DFT results

HfNi2Si2 [I4/mmm], +1% uniaxial strain along [001]
functional: r2SCAN meta-GGA
bulk resistivity at room temperature: 12 micro-ohm cm